| Formula | Space group | Case | Functional | Result |
|---|---|---|---|---|
| orthorhombic rubidium scandium fluoride RbSc2F7 | #65 | - | HSE06+BSE | ground-state direct-exciton binding energy 2.184 eV; photon energy of the first optically allowed exciton resonance 6.408 eV; n_BSE(589 nm) 1.592 |
| SnC2N4 | Pn-3m | - | HSE06+BSE | ground-state direct-exciton binding energy 1.774 eV; photon energy of the first optically allowed exciton resonance 4.011 eV; E_onset (α = 10 μm⁻¹) 3.847 eV; R at 589 nm 7.191 %; index of refraction n for 589 nm light 1.733 |
| monoclinic indium aluminum sulfide InAlS2(110) surface | #12 | 5.1 Å thick | HSE06+BSE | ground-state direct-exciton binding energy 1.420 eV; photon energy of the first optically allowed exciton resonance 2.372 eV |
| tetragonal Ba2GeO4(001) surface | #139 | 6.5 Å thick | HSE06+BSE | ground-state direct-exciton binding energy 1.073 eV; photon energy of the first optically allowed exciton resonance 2.149 eV |